Computed values

With HSE06-D3(BJ)//r2SCAN+rVV10 with a CCSD(T) cluster correction, we obtain for the etch step (*Si)GeCl3 → *SiCl + GeCl2(g) (GeCl2 leaving) on Si(111), with one H on each top Si atom (1.15 nm² cell) (remark: r2SCAN+rVV10 missed its lab check on desorption) a rxn energy (to sep. products) of 0.83 eV and a desorption energy of the gas-phase product of 0.39 eV.

Calculations on an O atom (in Cl3H2HfO3Ti; bonded to Ti and Hf) of the adsorbed product of the step Hf-O-H* + TiCl4 → Hf-O-TiCl3* + HCl (earlier: HfCl4 binds at O-H and loses Cl as HCl, then H2O replaces the grafted group's Cl with OH, releasing HCl (three times)) on α-cristobalite SiO$_{2}$(101) slab with single (Q3) silanols at a coverage of 4.9 nm⁻² (areal coverage of 0.61 per square nanometer) with r2SCAN+rVV10 (remark: the product may have lower forms) yield a d(O–Ti) of 1.78 Å, a d(O–Hf) of 2.00 Å and a height z (z = 0 at the top heavy atom of the adsorbate-free surface) of 1.6 Å.

With rev-vdW-DF2, we obtain for the reaction AlHF* → AlF* + H* on Al-terminated Al3Ta(110) (remark: this method puts whole depositions too far uphill) a reaction energy relative to isolated adsorbed species, without coadsorbate interactions of 0.71 eV.

With HSE06, we obtain for Be-doped wurtzite ZnO with Be on 16.7% of cation sites (0 GPa, Zn$_{40}$Be$_{8}$O$_{48}$ quasirandom supercell, single configuration, one polar domain) (remark: the same calculation in r2SCAN+rVV10 missed its lab check) a piezoelectric coefficient d$_{33}$ of 7.6 pm/V, a piezoelectric coefficient d$_{31}$ of -3.8 pm/V, a piezoelectric coefficient d$_{15}$ of -7.5 pm/V and a d33,f (clamped film, along c) of 4.27 pm/V.

With ωB97M-V//ωB97X-D3(BJ), we obtain for RuHCl2⁺ → H⁺ + RuCl2 in the gas phase (remark: not checked against measurements) a dissociation energy at 0 K of 5.93 eV.

Calculations on a struck C lattice atom in C [Fd$\bar{3}$m] (PKA bonded to 4 C, 184-atom supercell, T = 0 K, recoil about 3° off [100] and 52° from the direction to a bonded neighbor, impact parameter 0.2 Å with the C atom 3.5 Å ahead) with r2SCAN molecular dynamics yield a highest kinetic energy reached by any atom except the primary knock-on atom after a recoil of 11.9 eV of 1.2 eV, a highest kinetic energy reached by any atom except the primary knock-on atom after a recoil of 17.2 eV of 1.3 eV, a highest kinetic energy reached by any atom except the primary knock-on atom after a recoil of 20.6 eV of 3.2 eV, a highest kinetic energy reached by any atom except the primary knock-on atom after a recoil of 24.8 eV of 2.1 eV, a highest kinetic energy reached by any atom except the primary knock-on atom after a recoil of 29.7 eV of 2.4 eV and a highest kinetic energy reached by any atom except the primary knock-on atom after a recoil of 32.6 eV of 2.5 eV.

With ωB97M-V/SMD//B3LYP-D4, we obtain for the second transition state in the aqueous oxidation of the Ge-Si bond of GeF3-SiH3 (a cluster model of SiGe) by H2O2 (3 further explicit waters, etchant at 1 mol/L, multistep oxidation; at this point: Ge-O forms, O-O breaks and H transfer) a partial charge on the central Ge from IAO population analysis of 1.12 e, an IAO atomic charge on the departing Si atom of 1.02 e and a Wiberg index for the partially formed Ge-O bond of 0.35.

With r2SCAN on r2SCAN+rVV10 geometries, we obtain for one NH3 molecule in organosilicate glass (SiCOH) with one methyl group to each Si (modelled as Si22C22O33H66) (at one cell's bottleneck, centred 1.61 Å from the nearest atom of the undisturbed glass, closest contact H to H 1.97 Å) (remark: not checked against measurements; the glass is a bond-switching model; one of the path's saddles is unconfirmed, so the barrier may be too low; a lower path may be missing; the top is approximate, as no saddle converged) an activation energy for permeation, from the gas phase to the top of the easiest path through the glass of 0.16 eV and an E$_{TS}$ − E$_{min}$ for diffusion (TS: highest point of the easiest path through the glass, min: lowest-energy site) of 0.38 eV.

With r2SCAN+rVV10, we obtain for silicon-doped Hf$_{0.5}$Zr$_{0.5}$O$_{2}$, antipolar orthorhombic phase (Pbca), dopant concentration 6.25% of cation sites (ε$_{xx}$ = ε$_{yy}$ = 0% referred to the polar phase's (001) plane, this phase's own lowest-energy orientation, one SQS realization, Hf$_{15}$Zr$_{15}$Si$_{2}$O$_{64}$) (remark: not checked against measurements; the monoclinic phase is strongly distorted) an energy relative to the monoclinic film of 49.9 meV per formula unit.

With LAK on r2SCAN geometries, we obtain for an O atom (bonded to 1 In and 3 Zn at 1.92 to 2.13 Å) in In-Ga-Zn oxide (amorphous, 2:1:1 metal atomic ratio) (pristine structure from quench run 7) (remark: such values missed their lab check; a learned potential made the glass) a ¹⁷O QCC (C_Q) of -2.43 MHz.

With rev-vdW-DF2//r2SCAN+rVV10, we obtain for tris(dimethylamino)(methyl)silane adsorbed on bare TiN(100) (1.16 nm² cell) (remark: not checked against measurements) a molecular E$_{ads}$, negative for exothermic adsorption of -1.00 eV.

Calculations on (benzene)(1,3-cyclohexadiene)ruthenium adsorbed on a full inhibitor layer of acetylacetone (enol) (bound by Hacac → C5H7O2* + ½ H2; 2.5 per nm²) on bare Ru(0001) (1.57 nm² cell, gas at 10 Pa) with transition-state theory on optB88-vdW//r2SCAN+rVV10 (remark: not checked against measurements; with estimated vibrations) yield a log10 θ$_{eq}$ of the intact molecule at 250 °C, neglecting reactions of -5.0.

With LAK + Boltzmann transport with a constant mean free path, we obtain for YGe$_{3}$ [Cmcm] (structure optimized with r2SCAN, axes chosen so that b > a > c) (remark: the same calculation in r2SCAN missed its lab check; so anisotropic that a polycrystal's value can lie far from the mean) an ordinary Hall coefficient R$_{0}$ at 295 K in a weak field parallel to a (negative for electron-like carriers) of -2.51 ×10⁻¹⁰ m³/C, an initial slope dρ_H/dB of the ordinary Hall resistivity for B ∥ b at 295 K (negative if electron-like) of 3.50 ×10⁻¹⁰ m³/C, a low-field ordinary Hall coefficient R$_{H}$ at 295 K for B ∥ c of 0.289 ×10⁻¹⁰ m³/C and an ordinary R$_{H}$ at 295 K (low-field limit, directional average, negative if electron-like) of 0.426 ×10⁻¹⁰ m³/C.

With r2SCAN+rVV10, we obtain for NH$_{2}$ on fluorinated monoclinic HfO$_{2}$(001) with F_br at 7.6 nm⁻² (0.95 intact molecules per nm²) (remark: one of several forms of this termination; the surface is metastable, as it has a lower form) an E$_{def}$,surf of 0.22 eV, an adsorbate strain energy (distortion/interaction analysis) of 0.05 eV, an interaction energy of the deformed adsorbate and surface of -1.64 eV, a ΔE$_{c}$,nl on adsorption (nonlocal dispersion term) of -0.15 eV, a zero-point vibrational energy difference upon adsorption of 0.13 eV and a largest harmonic wavenumber of the adsorbed species of 3525 cm⁻¹.

Calculations on the point defect Al$_\text{C}$ in 3C-SiC [F$\bar{4}$3m] with HSE06 (remark: not checked against measurements) yield a FWHM at 300 K of the luminescence from hole capture by a centre of charge -1 of 0.42 eV.

With DD-PBE0 on HSE06 geometries, we obtain for a nearest-neighbor N$_\text{O}$–F$_\text{i}$ pair in cubic In$_{2}$O$_{3}$ (charge -1, spin 1/2, about C1 symmetry, nucleus: O with 4 In at 2.17 to 2.21 Å, 2.8 Å from the atom with the most spin) (remark: a lower, rearranged state exists) a ¹⁷O Fermi contact term of -11.7 MHz, an electron–nuclear dipolar coupling constant T for ¹⁷O (A∥ = A$_{iso}$ + 2T) of -6.59 MHz, a ¹⁷O nuclear quadrupole coupling e²Qq/h of 1.01 MHz and a N↑ − N↓ in the atom's Voronoi cell of 0.036 electrons.

Calculations on an ordered alloy formed by replacing 1 out of every 2 Ga atoms with Sc in GaN [P6$_{3}$mc] (wurtzite-derived GaScN$_{2}$ cell in P3m1, no net charge, (0001) planes fully occupied by scandium, shear loading along [$\bar{1}$2$\bar{1}$0] on (10$\bar{1}$0), relaxed so that only the applied shear stress remains) with RPBE yield a Cauchy shear stress τ under 1.4% shear deformation of 0.94 GPa, a Cauchy shear stress τ under 3.5% shear deformation of 2.31 GPa, a Cauchy shear stress τ under 7% shear deformation of 4.41 GPa, a Cauchy shear stress τ under 10.5% shear deformation of 6.12 GPa, a Cauchy shear stress τ under 14% shear deformation of 7.36 GPa and a Cauchy shear stress τ under 17.5% shear deformation of 8.06 GPa.

With PBEsol on rescaled r2SCAN geometries, we obtain for interstitial I in Al3Sc [Pm-3m] (most stable site, I takes a site of Al and pushes that atom out, I next to 10 Al and 4 Sc, host Al displaced off the lattice sites, I taken from HI with release of H2) (remark: not checked against measurements; the small cell strains the interstitial, raising its energy) an energy of solution ΔE$_{sol}$ (ZPE not included) of 5.25 eV and an E$_{sol}$ incl. r2SCAN ZPE of 5.26 eV.

With ωB97M-V//ωB97X-D3(BJ), we obtain for the gas-phase electron-impact dissociative ionization HfCl$_{3}$Br + e⁻ → Br⁺ + HfCl$_{3}$ + 2e⁻ (remark: not checked against measurements) a thermochemical reaction threshold ΔE(0 K) of 16.16 eV.

With TASK, we obtain for a Si dangling bond (backed by one Ge, one O and one Si) with added O near the interface of HfO2/SiO2 on Si0.75Ge0.25(001) strained to Si (0.6 Å into the Si0.75Ge0.25 from interface 1, the upper (001) face of Si0.75Ge0.25 against SiO2) (remark: one site in one model; one charge is only metastable; a lower structure may be missing; the passivant also bonds to other atoms; the same calculation in HSE06 missed its lab check) an ε(0/-1) − E$_{VBM}$, Si$_{0.75}$Ge$_{0.25}$ of -0.32 eV.

Calculations on monoclinic ZrO$_{2}$ (P21/c) (epitaxial constraint: polar phase (011), biaxial strain -3%, orientation chosen by lowest energy for this phase) with r2SCAN (remark: not checked against measurements) yield an average clamped static dielectric constant of 21.2, a static permittivity normal to the film (at fixed strain, with its long axis at about 45° to the film's normal, its twofold axis in the film's plane and the normal within its acute angle) of 19.5, an average high-frequency dielectric constant ε$_{∞}$ of 4.84, a lowest principal static dielectric constant at constant strain of 17.1, an intermediate principal value of the clamped static dielectric tensor of 21.3 and an ε$_{max}$^S (static, largest principal value) of 25.1.

With detailed balance with unit sticking on r2SCAN+rVV10//rev-vdW-DF2, we obtain for H$_{2}$ on Mo(110) (remark: the same calculation in rev-vdW-DF2 missed its lab check on binding energies) a log₁₀ of the desorption rate coefficient in s⁻¹ at 200 °C of 9.5, a log₁₀ of the desorption rate coefficient in s⁻¹ at 300 °C of 10.3 and a log₁₀ of the desorption rate coefficient in s⁻¹ at 400 °C of 10.9.

Calculations on a Hf atom (bonded to 7 O at 2.05 to 2.25 Å; 5.9 Å into the amorphous HfO2 from the interface) in a stack of HfO$_{2}$ on (001)-oriented Si with r2SCAN ΔSCF on HSE06 geometries (remark: atoms' shifts narrowly missed their lab check; one small model of the interface; a final state kept from drawing electrons into an empty level; the frozen core made Hf's shifts 21% too large in test molecules) yield a hafnium 4f binding energy minus its average over the interior of the amorphous HfO$_{2}$ layer of 0.07 eV.

Calculations on one Co atom on free-standing monolayer InSe with one Se vacancy in the upper face with HSE06+rVV10 on r2SCAN+rVV10 geometries (remark: not checked against measurements; from below, a trap on the path costs more to leave) yield an energy barrier for penetration through the sheet from above, measured from the landing site of 0.65 eV and a bottom-to-top penetration barrier (E$_{b}$) from the as-landed adsorbed state of 0.48 eV.